Simulation summary

| formula | symmetry | method | calculated band gap [eV] | observed |
|---|---|---|---|---|
| pyrite-type NiS2 | #205 | AM05 | 0.00 | band gap 0.3 eV (vaesite, 300 K, approximate value) |